Simulation summary

RPBE predicts that a single molybdenum adatom on Co(0001) whose surface layer is a quarter Mn (remark: the added element's arrangement is assumed) has an adatom–Co bond length (shortest) at the lowest-barrier diffusion transition state of 2.25 angstrom, a Δz from the clean surface's topmost atom, at the saddle point of the hop with the lowest activation energy of 1.36 angstrom, a Bader charge in the transition state (TS) of the easiest hop of 0.26 e and an abs(m_s) of the adatom from Hirshfeld partitioning, saddle point of the lowest-barrier hop of 1.37 Bohr magnetons.